crystal & space group & functional & result \\
\hline
half-Heusler NbCoSb & - & r2SCAN, from the Fermi surface & mean plasma frequency 3.02 eV \\
Zr2W3Re (100) surface & P4_332 & r2SCAN & surface energy 3.3 J/m2 \\